First-principles data

Task: estimate the DFT-PBEsol result for antipolar orthorhombic (Pbca) Hf0.5Zr0.5O2 with Si on 6.25% of the cation sites (clamped to the polar phase's (111) plane at -1% biaxial strain, in its own lowest orientation, one quasi-random Hf15Zr15Si2O64 cell) (remark: not checked against measurements).
Answer: relative energy (polar Pca2_1 film = 0) 12.9 meV per formula unit

Q: What does DFT (LDA) give for tetragonal (P42/nmc) Hf0.5Zr0.5O2 with Sc on 6.25% of the cation sites and compensating vacancies on 1.56% of the O sites (clamped to the polar phase's (111) plane at +1% biaxial strain, in its own lowest orientation, one quasi-random Hf15Zr15Sc2O63 cell) (remark: the same calculation in r2SCAN+rVV10 missed its lab check)?
A: The relative energy (polar Pca2_1 film = 0) is 22.5 meV per formula unit.

Task: estimate the HSE06 on r²SCAN+rVV10 geometries result for tetragonal (P42/nmc) ZrO2 with Ce on 6.25% of the cation sites (clamped to the polar phase's (111) plane at +3% biaxial strain, in its own lowest orientation, one quasi-random Zr30Ce2O64 cell) (remark: the same calculation in r2SCAN+rVV10 missed its lab check; the tetragonal cell is distorted, and is tetragonal only on average).
Answer: relative energy (polar Pca2_1 film = 0) -1.0 meV per formula unit

Q: What does DFT-r2SCAN give for P42/nmc-phase Hf0.5Zr0.5O2 whose cation sites are 6.25% Ga and whose O sites are 1.56% vacant, the vacancies compensating the dopant (Hf15Zr15Ga2O63 SQS supercell, one configuration, matched to the polar phase's (111) plane at +1% biaxial strain, own lowest-energy orientation) (remark: the same calculation in r2SCAN+rVV10 missed its lab check; the tetragonal cell is distorted, and is tetragonal only on average)?
A: The relative energy (polar Pca2_1 film = 0) is 14.3 meV per formula unit.

Q: What does HSE06 on r²SCAN+rVV10 geometries give for polar orthorhombic (Pca21) ZrO2 with Sr on 3.12% of the cation sites and compensating vacancies on 1.56% of the O sites (clamped to the polar phase's (001) plane at -2% biaxial strain, in its own lowest orientation, one quasi-random Zr31SrO63 cell) (remark: not checked against measurements)?
A: The relative energy (polar Pca2_1 film = 0) is -21.0 meV per formula unit.

Q: What does DFT-r2SCAN give for antipolar orthorhombic Pbca Hf0.5Zr0.5O2 with an yttrium cation fraction of 6.25% and a compensating oxygen-vacancy concentration of 1.56% of O sites (Hf15Zr15Y2O63 SQS supercell, one configuration, matched to the polar phase's (111) plane at +2% biaxial strain, own lowest-energy orientation) (remark: not checked against measurements)?
A: The relative energy (polar Pca2_1 film = 0) is -4.7 meV per formula unit.

Task: estimate the DFT-PBEsol result for P42/nmc-phase HfO2 whose cation sites are 3.12% Ca and whose O sites are 1.56% vacant, the vacancies compensating the dopant (Hf31CaO63 SQS supercell, one configuration, matched to the polar phase's (111) plane at +1% biaxial strain, own lowest-energy orientation) (remark: the same calculation in r2SCAN+rVV10 missed its lab check; the tetragonal cell is distorted, and is tetragonal only on average).
Answer: relative energy (polar Pca2_1 film = 0) 39.9 meV per formula unit

Task: estimate the DFT (LDA) result for antipolar orthorhombic Pbca HfO2 with a barium cation fraction of 3.12% and a compensating oxygen-vacancy concentration of 1.56% of O sites (Hf31BaO63 SQS supercell, one configuration, matched to the polar phase's (111) plane at +1% biaxial strain, own lowest-energy orientation) (remark: not checked against measurements).
Answer: relative energy (polar Pca2_1 film = 0) -11.7 meV per formula unit

Task: estimate the DFT-PBEsol result for polar orthorhombic (Pca21) HfO2 (on a (011) polar-phase template at +3% epitaxial strain, each phase in its own minimum-energy orientation) (remark: not checked against measurements).
Answer: relative energy (polar Pca2_1 film = 0) 0.0 meV per formula unit

Task: estimate the DFT-PBEsol result for antipolar orthorhombic Pbca Hf0.5Zr0.5O2 with a calcium cation fraction of 3.12% and a compensating oxygen-vacancy concentration of 1.56% of O sites (Zr16Hf15CaO63 SQS supercell, one configuration, matched to the polar phase's (001) plane at -1% biaxial strain, own lowest-energy orientation) (remark: not checked against measurements).
Answer: relative energy (polar Pca2_1 film = 0) -16.4 meV per formula unit

Q: What does r²SCAN+rVV10 give for polar orthorhombic (Pca21) ZrO2 (on a (111) polar-phase template at +1% epitaxial strain, each phase in its own minimum-energy orientation) (remark: not checked against measurements)?
A: The relative energy (polar Pca2_1 film = 0) is 0.0 meV per formula unit.

Task: estimate the DFT (LDA) result for polar orthorhombic (Pca21) ZrO2 with Sc on 6.25% of the cation sites and compensating vacancies on 1.56% of the O sites (clamped to the polar phase's (111) plane at -1% biaxial strain, in its own lowest orientation, one quasi-random Zr30Sc2O63 cell) (remark: not checked against measurements).
Answer: relative energy (polar Pca2_1 film = 0) -0.6 meV per formula unit

Q: What does HSE06 on r²SCAN+rVV10 geometries give for tetragonal (P42/nmc) Hf0.5Zr0.5O2 with Gd on 6.25% of the cation sites and compensating vacancies on 1.56% of the O sites (clamped to the polar phase's (001) plane at -3% biaxial strain, in its own lowest orientation, one quasi-random Hf15Zr15Gd2O63 cell) (remark: the same calculation in r2SCAN+rVV10 missed its lab check)?
A: The relative energy (polar Pca2_1 film = 0) is -14.9 meV per formula unit.

Q: What does HSE06 on r²SCAN+rVV10 geometries give for P42/nmc-phase Hf0.5Zr0.5O2 whose cation sites are 3.12% Mg and whose O sites are 1.56% vacant, the vacancies compensating the dopant (Zr16Hf15MgO63 SQS supercell, one configuration, matched to the polar phase's (001) plane at -2% biaxial strain, own lowest-energy orientation) (remark: the same calculation in r2SCAN+rVV10 missed its lab check)?
A: The relative energy (polar Pca2_1 film = 0) is 27.8 meV per formula unit.

Task: estimate the HSE06 on r²SCAN+rVV10 geometries result for polar orthorhombic (Pca21) ZrO2 with Mg on 3.12% of the cation sites and compensating vacancies on 1.56% of the O sites (clamped to the polar phase's (001) plane at +2% biaxial strain, in its own lowest orientation, one quasi-random Zr31MgO63 cell) (remark: not checked against measurements).
Answer: relative energy (polar Pca2_1 film = 0) -14.0 meV per formula unit

Task: estimate the DFT (LDA) result for t-phase ZrO2 (space group P42/nmc) with 6.25 cation% Ti (Zr30Ti2O64 SQS supercell, one configuration, matched to the polar phase's (001) plane at 0% biaxial strain, own lowest-energy orientation) (remark: the same calculation in r2SCAN+rVV10 missed its lab check).
Answer: relative energy (polar Pca2_1 film = 0) 16.3 meV per formula unit

Q: What does r²SCAN+rVV10 give for polar orthorhombic ZrO2 (space group 29) with a cation-site Ge fraction of 6.25% (Zr30Ge2O64 SQS supercell, one configuration, matched to the polar phase's (111) plane at -2% biaxial strain, own lowest-energy orientation) (remark: not checked against measurements)?
A: The relative energy (polar Pca2_1 film = 0) is -0.6 meV per formula unit.

Task: estimate the DFT-r2SCAN result for tetragonal (P42/nmc) Hf0.5Zr0.5O2 with Ce on 6.25% of the cation sites (clamped to the polar phase's (111) plane at -2% biaxial strain, in its own lowest orientation, one quasi-random Hf15Zr15Ce2O64 cell) (remark: the same calculation in r2SCAN+rVV10 missed its lab check; the tetragonal cell is distorted, and is tetragonal only on average).
Answer: relative energy (polar Pca2_1 film = 0) 8.2 meV per formula unit

Q: What does DFT-PBEsol give for vacancy-compensated Al-doped ZrO2 (monoclinic, P21/c) with 6.25% Al on cation sites and 1.56% vacancies on O sites (Zr30Al2O63 SQS supercell, one configuration, matched to the polar phase's (001) plane at +2% biaxial strain, own lowest-energy orientation) (remark: not checked against measurements; the polar phase is strongly distorted)?
A: The relative energy (polar Pca2_1 film = 0) is -73.5 meV per formula unit.

Q: What does HSE06 on r²SCAN+rVV10 geometries give for antipolar orthorhombic Pbca Hf0.5Zr0.5O2 with an aluminum cation fraction of 6.25% and a compensating oxygen-vacancy concentration of 1.56% of O sites (Hf15Zr15Al2O63 SQS supercell, one configuration, matched to the polar phase's (001) plane at -1% biaxial strain, own lowest-energy orientation) (remark: not checked against measurements)?
A: The relative energy (polar Pca2_1 film = 0) is -0.7 meV per formula unit.

Task: estimate the HSE06 on r²SCAN+rVV10 geometries result for tetragonal (P42/nmc) HfO2 with Si on 6.25% of the cation sites (clamped to the polar phase's (001) plane at -1% biaxial strain, in its own lowest orientation, one quasi-random Hf30Si2O64 cell) (remark: the same calculation in r2SCAN+rVV10 missed its lab check; the tetragonal cell is distorted, and is tetragonal only on average).
Answer: relative energy (polar Pca2_1 film = 0) -17.0 meV per formula unit

Task: estimate the DFT (LDA) result for tetragonal (P42/nmc) Hf0.5Zr0.5O2 with Ti on 6.25% of the cation sites (clamped to the polar phase's (111) plane at +2% biaxial strain, in its own lowest orientation, one quasi-random Hf15Zr15Ti2O64 cell) (remark: the same calculation in r2SCAN+rVV10 missed its lab check; the tetragonal cell is distorted, and is tetragonal only on average).
Answer: relative energy (polar Pca2_1 film = 0) 12.6 meV per formula unit

Q: What does DFT-PBEsol give for the polar Pca2₁ phase of ZrO2 with 6.25 cat.% Y and 6.25 cat.% Nb (Zr28Y2Nb2O64 SQS supercell, one configuration, matched to the polar phase's (001) plane at -2% biaxial strain, own lowest-energy orientation) (remark: not checked against measurements)?
A: The relative energy (polar Pca2_1 film = 0) is -21.5 meV per formula unit.

Task: estimate the DFT-r2SCAN result for P42/nmc-phase ZrO2 whose cation sites are 3.12% Ba and whose O sites are 1.56% vacant, the vacancies compensating the dopant (Zr31BaO63 SQS supercell, one configuration, matched to the polar phase's (001) plane at -1% biaxial strain, own lowest-energy orientation) (remark: the same calculation in r2SCAN+rVV10 missed its lab check).
Answer: relative energy (polar Pca2_1 film = 0) 33.3 meV per formula unit